Crystal	System	Method	Remark	Zinc 2p3/2 core-electron binding energy shift (ΔCEBE) from the same level in the substrate [eV]
bare wurtzite ZnO(10-10)	surface Zn atom (bonded to 3 O, and to F of the adsorbate; 0.1 Å above the adsorbate-free surface's top heavy atom; one of 2 alike) beside the adsorbed product of the step WF6 → WF5* + F*, coverage 0.75 per nm²	HSE06 ΔSCF on r2SCAN+rVV10 geometries	its lab check passed, but had no case like this; the product may have lower forms	0.85